When MoMnB₂ (#119) is calculated with GGA-PBEsol, the mean atomic volume is 9.2 Å^3/atom.
We ran PET-OMat-S+D3(BJ) (machine-learned potential) on MgZn4O5 (I-4m2) (at 7.5 GPa) and found that its mean atomic volume is 11.5 Å^3/atom.
When SnSi₂Ge₃ (#119) (+1.5% biaxial strain in the (001) plane) is calculated with GFN1-xTB (tight binding), the mean atomic volume is 24.8 Å^3/atom.
We ran LDA on GeSc₂Se₂Te₂ (#119) (-1.6% biaxial strain in the (001) plane) and found that its mean atomic volume is 24.3 Å^3/atom.
When Ca2GaGe (Amm2) is calculated with GGA-PBEsol, the mean atomic volume is 24.7 Å^3/atom.
When MoWO₆ (#99) is calculated with PET-OMAD-S (machine-learned potential), the mean atomic volume is 13.9 Å^3/atom.
We ran PBE+U on Mn₂Na₇RbO₆ (#12) and found that its mean atomic volume is 17.2 Å^3/atom.
We ran GGA-PBE on Cd₂STe (#8) and found that its mean atomic volume is 31.0 Å^3/atom.